We ran HSE06 hybrid DFT on the complex formed by a N atom occupying an O lattice site and a Ga atom occupying a Zr lattice site in monoclinic ZrO2 [P21/c] (charge +1, spin 1/2, on the O site with 3 Zr at a mean 2.09 Å, about C1 symmetry, nucleus: N with 1 O at 1.38 Å, 1 Ga at 1.93 Å and 2 Zr at 2.23 to 2.95 Å, part of the defect and with the most spin) (remark: this charge is never the stable one) and found that its ¹⁴N isotropic hyperfine coupling constant is 34.5 MHz, its ¹⁴N anisotropic hyperfine constant b (A∥ = a + 2b) is 41.1 MHz, its quadrupolar coupling constant CQ for nitrogen-14 is -5.69 MHz, its ηQ is 0.72, its Voronoi spin population of the atom is 0.785 electrons and its PAW-sphere s spin population of the atom is 0.022 electrons.
We ran r2SCAN+rVV10 on the band of the bend of HfH bonded to four O (one mode per cell) at the reacting site after the step O-Hf(OMe)3* → O-HfH(OMe)2* + H2C=O (earlier: Hf(OMe)4 monomer binds at O-H and loses OMe as MeOH) on hydroxylated α-cristobalite SiO2(101) (single silanols, 4.9 OH/nm²) (cell area 1.6 nm²) (remark: not checked against measurements; the product may have lower forms) and found that its IR intensity per cell with the field normal to the surface is 0.2 km/mol.